Calculated properties

formula; space group; system; method; remark; result
BaH2O7Br2; C2/c, #15; O_i (q = 0), 24-atom cell, μ_i = μ_i(pure element); SevenNet-0 (machine-learned potential); doubtful; ΔE_f 1.05 eV
MgCd3HgTe5; Cm; (010) surface, 9.2 Å film; PBEsol; -; EA 3.90 eV
MgZn5S3Te3; P3m1, #156; Se_S (next to 4 Zn), sublattice concentration 1/9; PBEsol; -; "calculated maximum bandgap in the neighbourhood of the Fermi energy 0.451 eV; calculated occupied-unoccupied gap 0.451 eV"
In5N3As2; R-3m; -; LDA; -; density of states within about 0.4 eV of the Fermi energy 0.270 states/eV per atom